{"compound": "Ir1 La2 O2 P2 Ru1", "space_group": "P-4m2", "method": "BEEF-vdW", "density of states within about 0.4 eV of the Fermi level [states/eV per atom]": 0.181}
{"compound": "Hg2 Mg2 S3 Te1", "space_group": "P4mm", "method": "r²SCAN", "density of states within about 0.4 eV of the Fermi level [states/eV per atom]": 0.150}